DFT results

Formula & Symmetry & System & Functional & Result \\
\hline
tetragonal Cu2 Hg1 Tm2 & P4/mbm & - & r²SCAN & G-modulus 32 GPa; Young's modulus E 86 GPa \\
monoclinic Pd1 Se2 & C2/c & (311̄) surface & r²SCAN & γ_surf 0.6 J/m^2 \\
MgPd5Te & P4/mmm & (112) surface & PBEsol & E_vac − EF 4.7 eV \\
monoclinic N3 Sc2 Ti2 & C2/m & - & r²SCAN & a* minus b* in the CIE L*a*b* colour space -9.9 \\